- orthorhombic Pd4Au3Ag2In3 in Imm2, no. 44: GGA-PBE min. optical phonon freq. at Γ (imag. as negative) 54.37 cm⁻¹
- orthorhombic Fe3CoPtNi in Amm2, no. 38: GGA-PBEsol average DOS within approximately ±0.2 eV of the Fermi level 0.918 states/eV per atom, degree of spin polarisation around E_F -58.77 %, largest local magnetic moment (spin contribution) 2.770 μ_B